With r²SCAN, we obtain for Fe2Pt in I4/mmm an energy above the lowest-energy combination of other phases of 51 meV per atom and a density of states at the Fermi energy of 0.86 per eV per atom. With r²SCAN, we obtain for Al2 Hf1 in I4₁/amd, no. 141 (remark: with spin-orbit coupling) an energy above the lowest-energy combination of other phases of 41 meV per atom.